[hybrid DFT (HSE06)] CaPdAlSi2 (space group I-4m2) (remark: doubtful: it includes the strain energy of another functional's geometry): ΔHf = -0.68 eV/atom
[hybrid DFT (HSE06)] PtAg3Zn4 (space group P4/mmm) (remark: doubtful: it includes the strain energy of another functional's geometry): ΔHf = -0.22 eV/atom
[DFT (r2SCAN)] Sc3IrGa5 (space group P-62m): ΔHf = -0.82 eV/atom
[DFT-LDA] Ca2Ag (space group I4/mcm) (remark: doubtful: it includes the strain energy of another functional's geometry): ΔHf = -0.21 eV/atom
[PET-OMat-S (machine-learned potential)] ordered Rb0.5K0.5N3 (space group I422): ΔHf = -0.23 eV/atom
[DFT (r2SCAN)] SrMgAl4 (space group P6/mmm): ΔHf = -0.15 eV/atom
[DFT (PBEsol)] CoNi5 (space group P-6m2): ΔHf = 0.02 eV/atom
[hybrid DFT (HSE06)] CoRhAs2S2 (space group P2_1): ΔHf = -0.67 eV/atom
[hybrid DFT (HSE06)] Nb2Pt2Ag3Pd5 (space group Cm): ΔHf = -0.35 eV/atom
[SG4] Cu5Zn6 (space group Immm) (remark: doubtful: it includes the strain energy of another functional's geometry): ΔHf = -0.07 eV/atom
[SevenNet-0 (machine-learned potential)] ordered Ca5N2Se1.5S0.5 (space group P1): ΔHf = -1.32 eV/atom
[PET-MAD-S 1.6 (machine-learned potential)] CsRbAuP (space group Ama2): ΔHf = -0.56 eV/atom